crystal & symmetry & system & theory & remark & result \\
\hline
SrRh2O6 & P-31m & - & MACE-MPA-0 (machine-learned potential) & - & elastic constant C$_{44}$ 22.96 GPa; ν$_{VRH}$ 0.330; isotropic aggregate V$_P$ 4.961 km/s; aggregate shear-wave velocity V$_S$ 2.498 km/s; θ$_D$^el 343.0 K \\
NaCl-type magnesium selenide & - & Au$_\text{Mg}$ center, 1 of 16 replaced & PBEsol & - & substitutional energy 3.8 eV \\
tetragonal Co$_3$FeGa$_2$ & P4/mmm, No. 123 & - & r²SCAN & doubtful & max. atomic spin moment m$_s$ 3.091 Bohr magnetons \\
rhombohedral strontium titanate & R-3, No. 148 & (10-11) slab, 13.3 Å thick & HSE06 & - & average distance from each atom to its closest neighbor 1.963 Å; geometric slab thickness excluding atomic radii 12.99 Å; shortest interatomic distance d$_{min}$ 1.739 Å \\
monoclinic Sc$_6$Se$_5$Si & C2/m, No. 12 & (0 1 0) slab, 17.2 Å thick & r²SCAN+D3(BJ)-ATM & - & DOS within ~0.2 eV of E$_F$ 0.538 states/eV per atom \\
rhombohedral barium zirconate & R-3c, No. 167 & (11-20) slab, 5.9 Å thick & rigid-ion Morse (force field) & doubtful & surface energy 1.9 J m⁻² \\
monoclinic N$_4$W$_3$Zr$_3$ & C2, No. 5 & - & PBEsol & - & DOS within ~0.2 eV of E$_F$ 0.461 states/eV per atom; G$_H$ 129.1 GPa; Hill-averaged Young's modulus 335.7 GPa; ν$_{VRH}$ 0.301; isotropic aggregate V$_P$ 6.214 km/s; aggregate shear-wave velocity V$_S$ 3.318 km/s \\
CsCl-type AlIr & - & Ti$_\text{Al}$ center, 1 of 16 replaced & r²SCAN-L & - & substitutional energy 0.2 eV \\
tetragonal indium phosphate & I4$_1$/amd, No. 141 & V$_\text{P}^{0}$ center, calculated in a cell of 36 atoms & r²SCAN+D3(BJ)-ATM & - & net spin magnetization integrated over the cell 1 Bohr magnetons; max. atomic spin moment m$_s$ 0.677 Bohr magnetons \\
monoclinic Pt$_2$Se$_{10}$SnV$_2$ & Cm, No. 8 & nanosheet, 2L & rVV10 & - & calculated E$_{gap}$ 0.0 eV \\
tetragonal InSn$_2$ & I4/mmm, No. 139 & - & PBEsol & doubtful & average v$_F$ 10.72 10⁵ m/s \\
cubic In$_7$Pt$_3$ & Im-3m, No. 229 & Bi$_\text{In}$ center (4-fold site), 1 of 28 replaced & r²SCAN+SOC & doubtful: it includes the strain energy of another functional's geometry & substitutional energy 1.1 eV \\
orthorhombic Al$_6$Mn & Cmcm, No. 63 & - & PBEsol & - & average volume per atom 15 Å^3/atom \\
tetragonal AgY$_4$ & I4/mmm, No. 139 & - & PBEsol & - & bulk modulus K 48 GPa \\
rhombohedral CoNiO$_6$PdRh & R3, No. 146 & - & r²SCAN & - & magnetization M 0.2 Bohr magnetons per atom \\
rock salt lead telluride & - & Re$_\text{Pb}$ center, Re doping level: 3.7% & PBEsol & doubtful: the moment doesn't fit the electron count, so bands are partly filled on this k-mesh & net spin magnetization integrated over the cell 1.881 Bohr magnetons; max. atomic spin moment m$_s$ 1.069 Bohr magnetons \\